a bilayer of GaSe-type GaInS2 (S-Ga-In-S from the bottom) on PtSe2 in AbC BccB stacking (sites lettered from the bottom, anions in capitals, strained to a common lattice) was studied in HSE06 on r2SCAN+rVV10 geometries (remark: not checked against measurements), where its calculated VBM–CBM gap equals 1.96 eV.

Within HSE06 on r2SCAN+rVV10 geometries, Ba-doped polar orthorhombic Hf0.5Zr0.5O2 (Pca2₁) with Ba on 6.25% of cation sites and charge-compensating vacancies on 3.12% of O sites (ε_xx = ε_yy = 0% referred to the polar phase's (001) plane, this phase's own lowest-energy orientation, one SQS realization, Hf15Zr15Ba2O62) (remark: not checked against measurements) is found to have a calculated VBM–CBM gap (counting any defect levels) of 5.32 eV.